Computed values

| Crystal | Case | Method | Formation energy [eV] |
|---|---|---|---|
| α-Ge₃N₄ | neutral N interstitial, supercell size: 28 atoms, chemical potential limit: N-rich | SevenNet-0 (machine-learned potential) | 3.2 |